DFT results

Calculations on a freestanding sheet of cadmium monoxide (CdO) with DFT-PBE yield an average nearest-neighbor distance ⟨d_NN⟩ of 2.285 angstrom, an out-of-plane distance between the outermost atoms of 2.474 angstrom, a unit cell dimension a of 3.232 angstrom and a mean distance between the cadmium site and the 4 closest atoms of 2.286 angstrom.
With DFT-PBEsol, we obtain for ordered Ga0.5Al0.5P (P3m1) a mean atomic volume of 20.2 A^3/atom.
With vdW-DF-cx, we obtain for HfCu3 (P63/mmc) a density of states within about 0.4 eV of the Fermi energy of 0.800 states/eV per atom.
With DFT-r2SCAN, we obtain for ScInBi2O6 (R3) (+4.5% shear strain between [0001] and [11-20]) (remark: doubtful) a conduction-band effective mass of 0.74 m0.